Simulation summary

Formula  Symmetry  System  Functional  Remark  Isotropic ⁴³Ca hyperfine coupling a [MHz]  Axial ⁴³Ca hyperfine coupling b (A∥ = a + 2b) [MHz]
beta-Ga2O3  C2/m  Ca on Ga's site next to Li on Ga's site, charge 0, spin 1/2, on the Ga site with 4 O at a mean 1.84 Å and the Ga site with 6 O at a mean 2.00 Å, about C1 symmetry, nucleus: Ca with 6 O at 2.15 to 2.44 Å, part of the defect, 2.43 Å from the atom with the most spin  PBEsol on HSE06 geometries  the isotropic part lacks core polarization  0.85  -0.23
baddeleyite-type hafnium oxide  -  complex formed by a Ca-on-Hf substitution and a W-on-Hf substitution, charge -1, spin 1/2, about C1 symmetry, nucleus: Ca with 7 O at 2.20 to 2.41 Å, part of the defect, 3.28 Å from the atom with the most spin  HSE06  the isotropic part lacks core polarization  -2.23  -0.27
aluminum nitride (AlN)  -  Ca-on-Al substitution, charge +1, spin 1, about Cs symmetry, nucleus: Ca with 5 N at 2.16 to 2.85 Å, part of the defect, 2.23 Å from the atom with the most spin  DD-PBE0 on HSE06 geometries  the isotropic part lacks core polarization  -20.8  3.49
sapphire (alumina)  -  complex formed by a Ca-on-Al substitution and a Zn-on-Al substitution, charge -1, spin 1/2, about C1 symmetry, nucleus: Ca with 6 O at 2.08 to 2.34 Å, part of the defect, 4.11 Å from the atom with the most spin  PBEsol on HSE06 geometries  the isotropic part lacks core polarization  -6.43  -3.42